formula & case & functional & on-site force constant of Ta (in any direction) [eV/Å²] \\
\hline
gallium arsenide & Ta at an interstitial site (Taᵢ), q = +2, 3 unpaired spins & PBEsol & 8.2 \\